{"compound": "Ca₄AsBr₅", "space_group": "C2/m", "method": "r²SCAN+rVV10", "C11 [GPa]": 66.2, "C12 [GPa]": 10.3, "C13 [GPa]": 9.1, "C22 [GPa]": 58.2, "C23 [GPa]": 17.1, "C33 [GPa]": 39.4}
{"compound": "PrRbSe₂", "space_group": "R-3m", "method": "r²SCAN+rVV10", "C11 [GPa]": 74.0, "C12 [GPa]": 20.6, "C13 [GPa]": 23.2, "C33 [GPa]": 60.3, "C44 [GPa]": 24.9, "C14 [GPa]": 10.0}
{"compound": "Sn₄PtCo", "space_group": "P4/mmm", "method": "DFT-r2SCAN", "C11 [GPa]": 155, "C12 [GPa]": 82.5, "C13 [GPa]": 77.5, "C33 [GPa]": 171, "C44 [GPa]": 35.1, "C66 [GPa]": 46.4}
{"compound": "LiGe₂N₃", "space_group": "Cmc2₁", "method": "DFT-r2SCAN", "C11 [GPa]": 271, "C12 [GPa]": 74.2, "C13 [GPa]": 66.2, "C22 [GPa]": 249, "C23 [GPa]": 54.6, "C33 [GPa]": 317}
{"compound": "Mg2Pd3", "space_group": "C2/m", "method": "DFT-r2SCAN", "C46 [GPa]": 4.2}
{"compound": "ZnAg₂Y", "space_group": "Cmcm", "method": "DFT-r2SCAN", "C44 [GPa]": 26.0, "C55 [GPa]": 29.5, "C66 [GPa]": 14.2}
{"compound": "Sc₂MnMgO₆", "space_group": "R-3", "method": "r²SCAN+U", "C11 [GPa]": 315, "C12 [GPa]": 124, "C13 [GPa]": 59.9, "C33 [GPa]": 220, "C44 [GPa]": 79.8, "C14 [GPa]": 7.0}
{"compound": "BaP3", "space_group": "C2/m", "method": "DFT-r2SCAN", "C11 [GPa]": 96.1, "C12 [GPa]": 33.5, "C13 [GPa]": 35.6, "C22 [GPa]": 89.8, "C23 [GPa]": 23.4, "C33 [GPa]": 59.7}
{"compound": "Pt₄BaAs₆", "space_group": "C2/c", "method": "DFT-r2SCAN", "C11 [GPa]": 202, "C12 [GPa]": 105, "C13 [GPa]": 58.4, "C22 [GPa]": 216, "C23 [GPa]": 65.3, "C33 [GPa]": 244}
{"compound": "AlPt₂TiSr", "space_group": "I-4m2", "method": "DFT-r2SCAN", "C11 [GPa]": 128, "C12 [GPa]": 91.0, "C13 [GPa]": 90.4, "C33 [GPa]": 150, "C44 [GPa]": 37.3, "C66 [GPa]": 41.1}
{"compound": "AlSr₃O₄F", "space_group": "I4/mcm", "method": "DFT-r2SCAN", "C11 [GPa]": 155, "C12 [GPa]": 65.5, "C13 [GPa]": 65.8, "C33 [GPa]": 206, "C44 [GPa]": 71.6, "C66 [GPa]": 61.8}
{"compound": "Tl2SeO4", "space_group": "P212121", "method": "DFT-r2SCAN", "C44 [GPa]": 10.3, "C55 [GPa]": 9.9, "C66 [GPa]": 9.4}
{"compound": "TaMnS₄", "space_group": "P2/m", "method": "r²SCAN+rVV10", "C44 [GPa]": 6.6, "C55 [GPa]": 6.5, "C66 [GPa]": 37.8, "C15 [GPa]": 1.4, "C25 [GPa]": -0.1, "C35 [GPa]": 0.2}
{"compound": "CaBaSiO₄", "space_group": "P2₁/m", "method": "DFT-r2SCAN", "C11 [GPa]": 120, "C12 [GPa]": 32.2, "C13 [GPa]": 59.2, "C22 [GPa]": 104, "C23 [GPa]": 42.6, "C33 [GPa]": 170}
{"compound": "Bi₃Te₂S₂", "space_group": "C2/m", "method": "r²SCAN+rVV10", "C44 [GPa]": 4.8, "C55 [GPa]": 8.0, "C66 [GPa]": 5.3, "C15 [GPa]": 5.2, "C25 [GPa]": 12.7, "C35 [GPa]": 11.6}
{"compound": "SnZrTe₄", "space_group": "Cmc2₁", "method": "r²SCAN+rVV10", "C11 [GPa]": 81.2, "C12 [GPa]": 13.9, "C13 [GPa]": 13.2, "C22 [GPa]": 27.8, "C23 [GPa]": 13.7, "C33 [GPa]": 62.2}